DFT results

1. Y6Rh5Pd in Cmmm, no. 65: vdW-DF3-opt2 DOS near E_F (about ±0.4 eV) 0.508 states/eV per atom
2. Co5CuAl6 in Cmmm, no. 65, (010) facet, 6.1 Å film: r2SCAN (remark: doubtful) work function Φ 4.72 eV
3. Ti2GaC in R3m, Si substituting for C, 1 in 7: r2SCAN energy of substitution 3.37 eV
4. SrPb2O2Cl2 in C2/m, no. 12, two-dimensional (2D) nanosheet, 3 layers: HSE06 ionization potential (IP) 6.57 eV
5. LaScNi4 in F-43m, no. 216, neutral scandium-on-lanthanum antisite defect (ScLa), 24-atom cell, from the pure elements: r2SCAN ΔE_f -0.97 eV
6. β′-Mg9Si5, zinc-for-silicon substitution (ZnSi) (site 2 of 3), 1 in 10: BEEF-vdW energy of substitution 0.55 eV
7. InSiTe3, neutral vacant indium site (VIn) in a sheet, 30-atom cell, from the pure elements: PET-OMat-S (machine-learned potential) ΔE_f 2.78 eV
8. YIn7 in Fm-3m, no. 225, neutral vacant indium site (VIn) (next to 10 In and 2 Y), 32-atom cell, Y-rich: PBEsol ΔE_f 0.48 eV